We ran rev-vdW-DF2 on SnSi3C4 (space group Pmm2, orthorhombic) and found that its density ρ is 3.486 g/cm³, its ⟨d_NN⟩ is 1.738 Å, its unit cell dimension a is 3.229 Å, its b-axis lattice constant is 6.462 Å, its c-axis length is 5.730 Å and its average nearest-neighbor distance at the 3-coordinate Sn site is 2.008 Å.
When CdBi2 (space group I4122) is calculated with r²SCAN, the density ρ is 8.394 g/cm³, the ⟨d_NN⟩ is 2.995 Å, the unit cell dimension a is 8.937 Å, the c-axis length is 5.255 Å and the average nearest-neighbor distance at the 4-coordinate Bi site is 3.009 Å.
We ran GGA-PBE on AgI (space group F-43m, cubic) (+1.5% (001) biaxial strain) and found that its density ρ is 5.324 g/cm³, its ⟨d_NN⟩ is 2.877 Å, its shortest I–X distance (X in the first shell) is 2.877 Å, its longest I bond length in the first coordination shell is 2.877 Å and its relative change in the (001) interplanar spacing is -2.353 %. When unstrained AgI (miersite, cubic, F-43m) is measured, the density is 5.69 g/cm³ (298 K, X-ray cell volume).
We ran GGA-PBEsol on fcc Sr and found that its density ρ is 2.807 g/cm³, its ⟨d_NN⟩ is 4.185 Å, its unit cell dimension a is 5.919 Å and its average nearest-neighbor distance at the 12-coordinate Sr site is 4.185 Å. When Sr (Fm-3m) is measured, the density is 2600 kg/m³ (α, fcc, 293 K) and a = 6.08 Å (fcc, 298 K).
We ran GGA-PBEsol on NaAgF2 (space group P4/mmm, tetragonal) and found that its density ρ is 5.045 g/cm³, its ⟨d_NN⟩ is 2.391 Å, its unit cell dimension a is 3.409 Å, its c-axis length is 4.781 Å and its average nearest-neighbor distance at the 6-coordinate F site is 2.404 Å.
When Fe2PBr (space group P3m1, trigonal) is calculated with rev-vdW-DF2 (remark: not the ground state), the density ρ is 4.921 g/cm³, the ⟨d_NN⟩ is 2.290 Å, the unit cell dimension a is 3.555 Å, the c-axis length is 6.862 Å and the first-shell ⟨d⟩ at the Fe site is 2.218 Å.
When PdInSn2 (space group P-3m1, trigonal) is calculated with GGA-PBEsol, the density ρ is 8.101 g/cm³, the ⟨d_NN⟩ is 2.745 Å, the unit cell dimension a is 4.475 Å, the c-axis length is 5.422 Å and the average nearest-neighbor distance at the 8-coordinate Pd site is 2.762 Å.
When Sn2SiGeS8 (space group Imm2, orthorhombic) is calculated with GGA-PBEsol, the density ρ is 3.932 g/cm³, the ⟨d_NN⟩ is 2.336 Å, the unit cell dimension a is 8.354 Å, the b-axis lattice constant is 8.392 Å, the c-axis length is 7.164 Å and the first-shell ⟨d⟩ at the S site is 2.443 Å.
When Zr2Pt3Se10 (space group P-3m1) is calculated with PBE+D3(BJ), the density ρ is 7.941 g/cm³, the ⟨d_NN⟩ is 2.587 Å, the unit cell dimension a is 3.748 Å, the c-axis length is 26.77 Å and the average nearest-neighbor distance at the 6-coordinate Zr site is 2.691 Å.
We ran GGA-PBEsol on Mg2Cd3O5 (space group Imm2) and found that its density ρ is 5.388 g/cm³, its ⟨d_NN⟩ is 2.040 Å, its unit cell dimension a is 3.408 Å, its b-axis lattice constant is 17.20 Å, its c-axis length is 4.898 Å and its average nearest-neighbor distance at the 4-coordinate Cd site is 2.195 Å.
When MgB2CGe (space group Pmn21, orthorhombic) is calculated with GGA-PBEsol, the density ρ is 3.468 g/cm³, the ⟨d_NN⟩ is 1.939 Å, the unit cell dimension a is 2.807 Å, the b-axis lattice constant is 9.563 Å, the c-axis length is 4.658 Å and the average nearest-neighbor distance at the 9-coordinate Mg site is 2.462 Å.
When TiSi (space group P63/mmc) is calculated with GGA-PBEsol, the density ρ is 3.147 g/cm³, the ⟨d_NN⟩ is 2.452 Å, the unit cell dimension a is 4.344 Å, the c-axis length is 4.904 Å and the shortest Ti–X distance (X any atom) is 2.452 Å. Measurements on TiSi (Pnma) find a density of 4.21 g/cm³ (X-ray).